Hf2ZrGe2 (space group P4/mbm), keeping the Hf2VGe2 lattice by PET-OMat-S (machine-learned potential) => shear modulus (Hill average) 97.75 GPa, Young's modulus (Hill average) 250.5 GPa, elastic constant C11 363.4 GPa, elastic constant C12 143.5 GPa, elastic constant C13 129.9 GPa, elastic constant C33 231.5 GPa
PbCdSn2Te4 (space group P2/m) by GGA-PBEsol => shear modulus (Hill average) 21.70 GPa, Young's modulus (Hill average) 56.57 GPa, Poisson's ratio (Hill average) 0.303, longitudinal speed of sound in a polycrystal 3.260 km/s, transverse speed of sound in a polycrystal 1.733 km/s, elastic Debye temperature 184.2 K
CoRu8 (space group I4/mmm) by MACE-MPA-0 (machine-learned potential) => shear modulus (Hill average) 194.3 GPa, Young's modulus (Hill average) 479.7 GPa, elastic constant C11 586.6 GPa, elastic constant C12 108.2 GPa, elastic constant C13 209.2 GPa, elastic constant C33 481.9 GPa
PbMgSn2S4 (space group Cmmm), keeping the PbMgSn2Se4 lattice by r²SCAN => shear modulus (Hill average) 24.28 GPa, Young's modulus (Hill average) 59.95 GPa, Poisson's ratio (Hill average) 0.235, longitudinal speed of sound in a polycrystal 3.842 km/s, transverse speed of sound in a polycrystal 2.262 km/s, elastic Debye temperature 251.5 K